Ta3Au2 (I4/mmm) was studied in PET-MAD-S 1.6 (machine-learned potential), where its elastic constant C44 equals 86.57 GPa, its Poisson's ratio (Hill average) equals 0.344, its longitudinal speed of sound in a polycrystal equals 3.865 km/s, its transverse speed of sound in a polycrystal equals 1.884 km/s and its elastic Debye temperature equals 242.5 K.